First-principles data

[r2SCAN with spin–orbit coupling] FePdPtAg in P4mm: orbital moments (spins along c, Fe) = 0.066 μB, orbital moments (spins along c, Pt) = 0.096 μB, orbital moments (spins along a, Fe) = 0.038 μB, orbital moments (spins along a, Pd) = 0.034 μB
[r2SCAN with spin–orbit coupling] MgTiCo2 in P4/mmm: orbital moments (spins along a, Co) = 0.048 μB